First-principles data

Q: What does PW91 give for ScAgC₂ in P4/nmm, tetragonal?
A: The energy of formation is 0.1 eV per atom.

Task: estimate the GGA-PBE result for ordered Sc₀.₈Ga₀.₂N in C2/m, monoclinic (remark: doubtful: it includes the strain energy of another functional's geometry).
Answer: energy of formation -1.5 eV per atom

Task: estimate the r²SCAN result for Cd₂Si₂Sb₃I₃ in Cm, monoclinic (remark: doubtful: it includes the strain energy of another functional's geometry).
Answer: energy of formation -0.1 eV per atom

Q: What does r²SCAN give for CoAl2B6 in R-3m (remark: not the ground state; doubtful: it includes the strain energy of another functional's geometry)?
A: The energy of formation is 0.0 eV per atom.

Q: What does PW91 give for ordered LiTa₀.₅Nb₀.₅O₃ in R3, rhombohedral?
A: The energy of formation is -2.8 eV per atom.

Task: estimate the SCAN result for Ti₂CN in C2/m, monoclinic (C2/m order) (remark: doubtful: it includes the strain energy of another functional's geometry).
Answer: energy of formation -1.5 eV per atom

Task: estimate the PET-OMat-S (machine-learned potential) result for ordered In₀.₂₅Sc₀.₃₇₅Al₀.₃₇₅N in Pm, monoclinic.
Answer: energy of formation -1.1 eV per atom

Q: What does MACE-MPA-0 (machine-learned potential) give for CrMnCl₃Br₃ in R3, rhombohedral (remark: doubtful: it includes the strain energy of another functional's geometry)?
A: The energy of formation is -1.0 eV per atom.

Task: estimate the GGA-PBE result for ordered Ge₀.₂Si₀.₈C in P3m1, trigonal.
Answer: energy of formation -0.1 eV per atom

Task: estimate the GGA-PBEsol result for CaMg₉Co₂ in P6/mmm, hexagonal.
Answer: energy of formation 0.1 eV per atom

Task: estimate the MACE-MPA-0 (machine-learned potential) result for PdCoGe₂ in Pmn2₁, orthorhombic.
Answer: energy of formation -0.3 eV per atom

Task: estimate the r²SCAN result for NbW in R3̄m, rhombohedral.
Answer: energy of formation 0.4 eV per atom

Task: estimate the rev-vdW-DF2 result for In₂SbBr in P6̄m2, hexagonal.
Answer: energy of formation -0.2 eV per atom

Q: What does MACE-MPA-0 (machine-learned potential) give for ordered Ge₀.₁Sn₀.₉ in R3m, rhombohedral?
A: The energy of formation is 0.0 eV per atom.

Task: estimate the r2SCAN+SOC result for Y₃Sc₂InN₆ in P3m1, trigonal (remark: doubtful: it includes the strain energy of another functional's geometry).
Answer: energy of formation -1.7 eV per atom

Q: What does PET-MAD-S 1.6 (machine-learned potential) give for SnGe₂C₃ in Cc, monoclinic (P1 order)?
A: The energy of formation is 0.5 eV per atom.